Simulation summary

r2SCAN meta-GGA predicts that an unsupported nanowire of diameter 1.01 nm with its axis along [100], made of titanium aluminide (space group P4/mmm, tetragonal) (hkl of the 4-atom cell, Al10Ti10 repeat unit (20 atoms), 300 K, longitudinal conduction) (remark: not checked against measurements; magnetic here, unlike the bulk, perhaps spuriously) has a ballistic conductance for a Fermi level shift of -0.2 eV of 3.26 G₀, a ballistic conductance for a Fermi level shift of -0.1 eV of 2.68 G₀, a ballistic conductance for a Fermi level shift of +0.1 eV of 2.75 G₀ and a ballistic conductance for a Fermi level shift of +0.2 eV of 3.47 G₀.